amorphous GaZnO_x (Ga/Zn = 5/1), Ga atom (bonded to 5 O; to 4 O without the defect; 2.30 Å from the defect) at interstitial H (charge -1; as a hydroxyl; nearest metals Ga at 2.3 Å, Ga at 2.4 Å, Ga at 2.4 Å, Ga at 2.9 Å and Ga at 3.0 Å) | DFT (r2SCAN) (remark: not checked against measurements; a learned potential made the glass; metals trap two of the electrons, and in HSE06 such forms are almost never as stable as charge +1; without the cell's charged background, about 0.2 eV higher per unit of positive charge; with the core hole its sign may differ) | initial-state Ga 1s binding-energy shift (relative to its element's mean in the defect-free film): -0.66 eV | initial-state Ga 1s binding-energy shift (relative to the same atom without the defect): -0.84 eV
a-In–Ga–Zn–O with cation ratio In:Ga:Zn = 4:1:1, Ga atom (bonded to 5 O; to 4 O without the defect; 3.85 Å from the defect) at interstitial H (charge -1; as a hydroxyl; nearest metals In at 2.4 Å, Zn at 2.5 Å, In at 2.5 Å, In at 2.8 Å and In at 2.9 Å) | DFT (r2SCAN) (remark: not checked against measurements; a learned potential made the glass; metals trap two of the electrons, and in HSE06 such forms are almost never as stable as charge +1; includes a lasting rearrangement of the glass; without the cell's charged background, about 0.2 eV higher per unit of positive charge; with the core hole its sign may differ) | initial-state Ga 1s binding-energy shift (relative to its element's mean in the defect-free film): 0.09 eV | initial-state Ga 1s binding-energy shift (relative to the same atom without the defect): -0.06 eV
non-crystalline Ga2O3, Ga atom (neighbours O at 1.86, 1.86, 1.87 and 1.90 Å; nearest metal Ga at 2.85 Å), pristine, quenched model 3 | DFT (r2SCAN) (remark: not checked against measurements; a learned potential made the glass) | initial-state Ga 1s binding-energy shift (relative to its element's mean in the defect-free film): 0.21 eV
non-crystalline InGaZnO4, Ga atom (bonded to 4 O; to 5 O without the defect; 2.11 Å from the defect) at an O vacancy holding one H (charge +1; as H on metal; the missing O was bonded to 1 In and 2 Ga; nearest metals Ga at 1.9 Å, Ga at 2.1 Å, In at 2.3 Å, Zn at 2.8 Å and Zn at 3.1 Å) | DFT (r2SCAN) (remark: not checked against measurements; a learned potential made the glass; includes a lasting rearrangement of the glass; without the cell's charged background, about 0.2 eV higher per unit of positive charge; with the core hole its sign may differ) | initial-state Ga 1s binding-energy shift (relative to its element's mean in the defect-free film): 0.01 eV | initial-state Ga 1s binding-energy shift (relative to the same atom without the defect): 0.45 eV
a-In–Ga–Zn–O with cation ratio In:Ga:Zn = 1:1:2, Ga atom (bonded to 4 O; 3.52 Å from the defect) at interstitial H (charge -1; as H on metal; nearest metals Zn at 1.7 Å, Ga at 1.7 Å, Zn at 2.9 Å, Zn at 3.0 Å and In at 3.3 Å) | DFT (r2SCAN) (remark: not checked against measurements; a learned potential made the glass; usually not the lowest form at this charge; includes a lasting rearrangement of the glass; without the cell's charged background, about 0.2 eV higher per unit of positive charge; with the core hole its sign may differ) | initial-state Ga 1s binding-energy shift (relative to its element's mean in the defect-free film): -0.30 eV | initial-state Ga 1s binding-energy shift (relative to the same atom without the defect): -0.16 eV
amorphous In-Ga-Zn oxide (In:Ga:Zn = 2:2:1), Ga atom (bonded to 4 O; 2.69 Å from the defect) at interstitial H (charge +1; as a hydroxyl; nearest metals Ga at 2.4 Å, In at 2.5 Å, Ga at 2.7 Å, Ga at 2.8 Å and In at 3.2 Å) | DFT (r2SCAN) (remark: not checked against measurements; a learned potential made the glass; without the cell's charged background, about 0.2 eV higher per unit of positive charge; with the core hole its sign may differ) | initial-state Ga 1s binding-energy shift (relative to its element's mean in the defect-free film): -0.23 eV | initial-state Ga 1s binding-energy shift (relative to the same atom without the defect): -0.03 eV
a-In–Ga–Zn–O with cation ratio In:Ga:Zn = 2:1:1, Ga atom (bonded to 4 O; 3.88 Å from the defect) at interstitial H (charge +1; as a hydroxyl; nearest metals Zn at 2.3 Å, Zn at 2.3 Å, In at 2.6 Å, Ga at 2.8 Å and In at 3.0 Å) | DFT (r2SCAN) (remark: not checked against measurements; a learned potential made the glass; without the cell's charged background, about 0.2 eV higher per unit of positive charge; with the core hole its sign may differ) | initial-state Ga 1s binding-energy shift (relative to its element's mean in the defect-free film): 0.05 eV | initial-state Ga 1s binding-energy shift (relative to the same atom without the defect): 0.07 eV
a-In–Ga–Zn–O with cation ratio In:Ga:Zn = 3:1:1, Ga atom (bonded to 4 O; 3.12 Å from the defect) at interstitial H (charge +1; as a hydroxyl; nearest metals In at 2.6 Å, In at 2.7 Å, In at 2.8 Å, Ga at 2.8 Å and In at 3.0 Å) | DFT (r2SCAN) (remark: not checked against measurements; a learned potential made the glass; without the cell's charged background, about 0.2 eV higher per unit of positive charge; with the core hole its sign may differ) | initial-state Ga 1s binding-energy shift (relative to its element's mean in the defect-free film): 0.24 eV | initial-state Ga 1s binding-energy shift (relative to the same atom without the defect): 0.11 eV
amorphous In-Ga-Zn oxide (In:Ga:Zn = 1:3:2), Ga atom (neighbours O at 1.81, 1.84, 1.84 and 1.88 Å; nearest metal Zn at 3.08 Å), defect-free, quenched sample 7 | DFT (r2SCAN) (remark: not checked against measurements; a learned potential made the glass) | initial-state Ga 1s binding-energy shift (relative to its element's mean in the defect-free film): 0.07 eV
amorphous In-Ga oxide (In:Ga = 1:5), Ga atom (bonded to 5 O; 2.35 Å from the defect) at interstitial H (charge +1; as a hydroxyl; nearest metals Ga at 2.4 Å, Ga at 2.5 Å, In at 2.7 Å, Ga at 2.8 Å and Ga at 3.0 Å) | DFT (r2SCAN) (remark: not checked against measurements; a learned potential made the glass; without the cell's charged background, about 0.2 eV higher per unit of positive charge; with the core hole its sign may differ) | initial-state Ga 1s binding-energy shift (relative to its element's mean in the defect-free film): 0.35 eV | initial-state Ga 1s binding-energy shift (relative to the same atom without the defect): 0.34 eV
amorphous InGaO_x (In/Ga = 1/1), Ga atom (bonded to 6 O; 3.43 Å from the defect) at interstitial H (charge -1; as H on metal; nearest metals In at 1.8 Å, Ga at 2.1 Å, In at 2.3 Å, Ga at 3.3 Å and In at 3.4 Å) | DFT (r2SCAN) (remark: not checked against measurements; a learned potential made the glass; usually not the lowest form at this charge; without the cell's charged background, about 0.2 eV higher per unit of positive charge; with the core hole its sign may differ) | initial-state Ga 1s binding-energy shift (relative to its element's mean in the defect-free film): -0.25 eV | initial-state Ga 1s binding-energy shift (relative to the same atom without the defect): -0.23 eV
a-In–Ga–Zn–O with cation ratio In:Ga:Zn = 1:2:1, Ga atom (bonded to 5 O; 3.17 Å from the defect) at interstitial H (charge +1; as a hydroxyl; nearest metals Ga at 2.4 Å, Ga at 2.4 Å, Ga at 2.7 Å, Ga at 2.8 Å and Ga at 3.2 Å) | DFT (r2SCAN) (remark: not checked against measurements; a learned potential made the glass; includes a lasting rearrangement of the glass; without the cell's charged background, about 0.2 eV higher per unit of positive charge; with the core hole its sign may differ) | initial-state Ga 1s binding-energy shift (relative to its element's mean in the defect-free film): 0.17 eV | initial-state Ga 1s binding-energy shift (relative to the same atom without the defect): 0.37 eV